formula & space group & system & theory & result & observed \\
\hline
Sr₂AuSi & Amm2, No. 38 & - & GGA-PBEsol & volume per atom 28 A^3/atom & - \\
MnCu2SnTe3Se & Cm & - & HSE & volume per atom 28 A^3/atom & - \\
CsKRb₂Mg₄P₄ & I4mm, No. 107 & (100) biaxial strain, ε = -1% & r²SCAN & static ε_r 10 & - \\
Bi₂OSe₂ & Cmc2₁, No. 36 & - & r²SCAN & theoretical direct band gap 1.484 eV & - \\
CdSn₂As₂ & R3̄m, No. 166 & +4.5% shear deformation between [112̄0] and [11̄00] & r²SCAN & density of states within about 0.2 eV of the Fermi energy 0.261 states/eV per atom; strain energy per atom 4.496 meV per atom; shear stress τ 1.384 GPa & - \\
HfSe2 & Pnma & - & HSE & volume per atom 21 A^3/atom & - \\
MoP & P-6m2 & - & PBEsol+DMFT & highest long-lived on-site d-electron moment in the paramagnetic (PM) phase 0.097 μB; largest instantaneous d-shell moment m_inst 1.715 μB; effective mass enhancement 1.090 & - \\
TaRu₅ & P6̄2m, No. 189 & - & r²SCAN & phonon-limited basal-plane resistivity at 300 K 35.76 μΩ cm; phonon resistivity ρ_ph parallel to c at T = 300 K 28.21 μΩ cm; dimensionless electron–phonon coupling λ_el-ph 0.730; electron mean free path at 300 K 2.680 nm & - \\
RbIBr & C2/m, No. 12 & - & HSE06+BSE & binding energy of the first direct exciton 1.857 eV & - \\
Ba₂SbH & P4/nmm, No. 129 & - & GGA-PBEsol & lowest ω_opt(Γ) (< 0 if imaginary) 47.30 cm^-1 & - \\
geikielite (MgTiO₃) & R3̄, No. 148 & - & LDA+U & orientationally averaged electronic relative permittivity ε_r,∞ 4.498; n_avg (long-wavelength limit, mean over directions) 2.121; refractive index difference n_e − n_o -0.258 & refractive index 2.19 (geikielite (hexagonal), mean index) \\
Na₂TiCrSe₄ & P2/m, No. 10 & - & r²SCAN & magnetic moment per atom 0.5 μB per atom & - \\